Simulation summary

- Al₂InAs₂Sb (I-4m2): DFT (PBE) (remark: doubtful: it includes the strain energy of another functional's geometry) ΔH_mix relative to In₃As₂Sb (I-4m2) and Al₃As₂Sb (I-4m2) 18.10 meV atom⁻¹